Calculated properties

Calculations on W3Au (Fm-3m) with RPBE (remark: doubtful: the cell and its end members may not have kept one structure) yield an energy of mixing from Au and W in the Im-3m structure of 566.7 meV/atom.